DFT results

Cu3Au-type MnNi₃ by MVS -> magnetization M 1.40 Bohr magnetons per atom; vs measured: saturation moment per atom = 1.1 μB (Cu3Au type, 0 K, ordered state)